Simulation summary

1. amorphous Si3N4 with 4.3 F and 4.3 NH per nm², etch step (*N)2SiF2 + H2O(g) → (*N)SiF2(OH) + *NH (H2O breaking the Si-N back bond; once the site has reacted with 1 HF), initial Si site coordination: 2 F at 1.58/1.58 Å + 2 N at 1.73/1.74 Å, A_cell = 1.16 nm²: r²SCAN+rVV10 (remark: not checked against measurements; one patch of a glass that a learned potential made; one site of one small amorphous model; the surface is metastable, as it has a lower form) pre-reaction adsorption energy, negative for a bound state -0.53 eV, energy of reaction at the most stable site found, referenced to the separated reactants -1.27 eV
2. Ge(100)-(2×1):F with one F per dimer atom, etch step (*Ge)2(*GeF)GeF + HF(g) → (*Ge)(*GeF)GeF2 + *GeH (HF breaking the Ge-Ge back bond), simulation box with 1.28 nm² in-plane area: rev-vdW-DF2//r²SCAN+rVV10 (remark: not checked against measurements) pre-reaction adsorption energy (negative = favorable) -0.49 eV, relative energy of the product (separated reactants = 0) 0.24 eV
3. H/Si(111) at a coverage of one H on every top-layer Si atom, etch step (*Si)GeH3 + H(g) → *Si• + GeH4(g) (H• breaking the last Ge-Si back bond, from the Ge side), simulation box with 1.15 nm² in-plane area: HSE06-D3(BJ)//r²SCAN+rVV10 with a ωB97M-V cluster correction (remark: not checked against measurements) pre-reaction adsorption energy (negative = favorable) 0.08 eV, E(separated products) − E(separated reactants) -0.75 eV, reaction energy from separated reactants to adsorbed products -0.99 eV, desorption energy of the gas-phase product 0.24 eV
4. Si(001)-(2×1):H surface, apart from the reacting sites, reaction Si3H8(g) → Si2H5* + SiH3* (dissociative adsorption; Si2H5 goes to the Ge atom and SiH3 to the Si atom) at the two atoms of one dimer (bare Si and bare Ge), slab model with a 2.36 nm² lateral cell: RPBE//r²SCAN+rVV10 (remark: not checked against measurements) adsorption energy prior to reaction, negative for binding 0.20 eV, product energy referenced to the separated reactants -1.43 eV
5. α-cristobalite SiO2(101) with 4.9 single silanols per nm², reaction OH* + aniline → NHPh* + H2O (surface group's replacement), 1.63 nm² cell: RPBE//r²SCAN+rVV10 (remark: not checked against measurements) adsorption energy prior to reaction, negative for binding -0.14 eV, energy of reaction between isolated reactants and isolated products 0.61 eV, energy change from the separated reactants to the separated products, at the energetically preferred site found 0.59 eV, reaction energy from separated reactants to adsorbed products, before desorption 0.60 eV, desorption energy of the gaseous product 0.01 eV
6. clean AlN (10-10) facet, reaction Ga(C2H5)3(g) → Ga(C2H5)2* + C2H5* (dissociative adsorption; Ga(C2H5)2 goes to the N atom and C2H5 to the Al atom) at two bonded surface atoms (bare Al and bare N), slab model with a 1.23 nm² lateral cell: HSE06-D3(BJ)//r²SCAN+rVV10 (remark: not checked against measurements) adsorption energy prior to reaction, negative for binding -2.91 eV, product energy referenced to the separated reactants -3.20 eV
7. fluorinated α-Al2O3(0001), with 10.2 F per nm², ligand transfer F* + Hhfac → hfac* + HF, which hands hfac to a top Al atom (originally bonded to 2 O and 2 F), 1.37 nm² cell: HSE06-D3(BJ)//r²SCAN+rVV10 (remark: not checked against measurements; the starting site has a lower form) pre-reaction adsorption energy, negative for a bound state -1.14 eV, E_rxn, isolated reactants to isolated products -0.63 eV, reaction energy from the separated reactants to the adsorbed products, before desorption -0.66 eV, product desorption energy 0.04 eV
8. H-saturated 4H-SiC(11-20), reaction SiCl2(g) + H* → SiHCl2* (insertion in a surface bond) at a surface Si atom, slab model with a 1.07 nm² lateral cell: rev-vdW-DF2//r²SCAN+rVV10 (remark: not checked against measurements) adsorption energy prior to reaction, negative for binding -0.54 eV, product energy referenced to the separated reactants -1.38 eV